First-principles data

Crystal & Space group & Case & Method & Remark & Result \\
\hline
intermetallic HgCu4 & I4/m & uniaxial strain ∥ [110]: -2% & r2SCAN & without LO-TO splitting & highest optical phonon frequency at Γ 201 cm-1 \\
TaCr2 & Fd-3m & +2% uniaxial strain along [111] & HSE06 & - & lowest optical phonon frequency at Γ (imaginary shown as negative) 149.6 cm-1 \\